Simulation summary

Task: estimate the a dielectric-dependent hybrid with spin–orbit coupling result for the PbTiO$_3$/Ba$_{0.5}$Sr$_{0.5}$TiO$_3$ heterojunction on a (001) NdScO$_3$ substrate (remark: this method failed a lab check: barrier for electrons).
Answer: electron barrier from the first layer into the second 0.0582 eV

Q: What does a dielectric-dependent hybrid with spin–orbit coupling give for the β-In$_{0.5}$Ga$_{1.5}$O$_3$/β-Ga$_2$O$_3$ heterojunction on a ($\bar{2}$01) β-In$_{0.25}$Ga$_{1.75}$O$_3$ substrate (remark: this method failed a lab check: barrier for holes)?
A: The hole barrier from the first layer into the second is 0.218 eV.

Task: estimate the r2SCAN+rVV10 with HSE06 band edges result for P-4m2 Si3Ge(112) [diamond structure (110)] on Pnma CaZrO3(100).
Answer: valence offset (film less substrate) 3.91 eV and conduction offset (film less substrate) -0.896 eV

Task: estimate the r2SCAN+rVV10 result for Al(100) (Fm$\bar{3}$m) deposited on SrPd$_2$(100) (Fd$\bar{3}$m), lattice match 2.
Answer: work of separation 3.24 J/m², shortest distance across 2.52 Å and contact potential 0.456 eV

Task: estimate the r2SCAN+rVV10 with HSE06 band edges result for La$_2$Hf$_2$O$_7$(110) (Fd$\bar{3}$m) covered by Pd(110) (Fm$\bar{3}$m) (remark: this method failed a lab check: a barrier's change between two metals on one substrate).
Answer: electron barrier 2.83 eV and hole barrier 3.08 eV

Q: What does r2SCAN+rVV10 with HSE06 band edges give for LaOCl(001) (P4/nmm)/BaSnO$_3$(100) (Pm$\bar{3}$m), lattice match 2?
A: The valence offset (film less substrate) is -1.45 eV and the conduction offset (film less substrate) is 1.56 eV.

Task: estimate the r2SCAN+rVV10 with HSE06 band edges result for a vertical WTeS/WTe$_2$ heterostructure of monolayers.
Answer: electron barrier from the lower sheet into the upper -0.713 eV

Q: What does r2SCAN+rVV10 give for CoPt(001) (P4/mmm) deposited on AlInP$_2$(100) (P$\bar{4}$m2) [zincblende (110)], lattice match 2 (remark: this method failed a lab check: work of separation)?
A: The work of separation is 2.61 J/m².

Task: estimate the r2SCAN+rVV10 result for Sn(100) (I4$_1$/amd) deposited on Fe(100) (Im$\bar{3}$m), lattice match 4.
Answer: work of separation 2.51 J/m², shortest distance across 2.60 Å and contact potential 0.342 eV

Q: What does dielectric-dependent PBE0 give for a-Zr$_{0.9}$Si$_{0.1}$O$_2$ deposited on 4H-SiC (remark: a learned potential made the glass)?
A: The calculated insulator gap is 5.70 eV.

Task: estimate the r2SCAN+rVV10 result for MoO$_3$(100) (Pnma) deposited on PbS(100) (Fm$\bar{3}$m).
Answer: work of separation 0.463 J/m², shortest distance across 2.62 Å and interface dipole 2.41 eV

Q: What does r2SCAN+rVV10 give for P3121 GaAsO4(01-12) on P2/c ScTaO4(010)?
A: The work of separation is 1.39 J/m², the shortest distance across is 1.95 Å and the interface dipole is 1.25 eV.